DFT (PBEsol) run on trigonal Mn₃Ni₆InGa₂ (P3̄m1), +2.4% biaxial strain in the (0001) plane, other dimensions held finished: net spin moment = 1.04 μ_B/atom
PET-MAD-S 1.6 (machine-learned potential) run on TaWS₄, isolated sheet, +1.5% biaxial strain in its plane finished: strain energy = 6.446 meV/atom, mean in-plane stress (σ_xx + σ_yy)/2 (negative in compression) = 2.174 N/m